Calculated properties

compound, case, functional, remark, nuclear quadrupole coupling constant C_Q of ¹⁷O [MHz]
amorphous phase of InGaZnO4 (270 K/ps quench), "O atom (bonded to 2 In and 2 Zn; 3.33 Å from the defect) at an O vacancy holding one H (charge -1; as H on metal; the missing O was bonded to 2 In and 2 Ga; nearest metals Ga at 2.1 Å, In at 2.4 Å, Ga at 2.4 Å, In at 2.8 Å and In at 3.2 Å)", LAK on r²SCAN geometries, "such values missed their lab check; a learned potential made the glass; it may ionize in a larger cell; metals trap two of the electrons, and in HSE06 such forms are almost never as stable as charge +1; includes a lasting rearrangement of the glass", -3.07